Calculated properties

At the r2SCAN meta-GGA level, Co$_4$NiIn$_5$ in P4/mmm shows a logarithmic volume derivative of the magnetic moment of 2.26 and a hydrostatic bulk modulus of 118 GPa.